Computed values

CdBH5 [C2/c], -1% biaxial strain in the (001) plane | DFT (PBEsol) | mean electron mass 0.54 electron masses
TlGaF6 [R-3] | DFT (PBEsol) | mean electron mass 0.55 electron masses
C10H4Cl5NO2S [P-1], -2% uniaxial strain along [001] | rev-vdW-DF2 (remark: doubtful) | mean electron mass 4.67 electron masses
C2H8FN4O4P [Cc], -1% uniaxial strain along [001] | rVV10 (remark: doubtful) | mean electron mass 3.33 electron masses
Pb2CaB2Se6 [C2/m] | DFT (PBEsol) | mean electron mass 0.25 electron masses
Li2TlICl2 [I-42m] | r2SCAN meta-GGA | mean electron mass 0.54 electron masses
fcc Ar [Fm-3m], at 8 GPa | rVV10 | mean electron mass 0.44 electron masses [experiment: Ar (solid, Fm-3m) at ambient pressure: electron mass = 0.5 m_e (from Wannier series of Xe impurity, impurity exciton spectra)]
PbGe2SeTe2 [Cm] | r2SCAN meta-GGA | mean electron mass 0.45 electron masses
CaPbY4O8 [F-43m] | r2SCAN meta-GGA | mean electron mass 0.69 electron masses
C6H2B2Cl2S4 [P-1], at 2 GPa | PBEsol+D3(BJ) | mean electron mass 1.44 electron masses
Cu4Hg2SiGeS4Se4 [P1], at 8 GPa | DFT (PBEsol) | mean electron mass 0.31 electron masses
Mg3La2LuN3O3 [C2/m] | HLE17 | mean electron mass 0.80 electron masses